* cubic diamond (carbon), Ru on a lattice site (RuC), charge -1, spin 1/2, about C3v symmetry, nucleus: C with 3 C at 1.49 to 1.51 Å and 1 Ru at 1.83 Å, 1.83 Å from the atom with the most spin, mean of 3 alike: r2SCAN on HSE06 geometries (remark: in a test radical the isotropic part was over 25% off the all-electron value) A_iso(¹³C) 1.08 MHz, anisotropic ¹³C HFC A_aniso (A∥ = A_iso + 2A_aniso) 2.27 MHz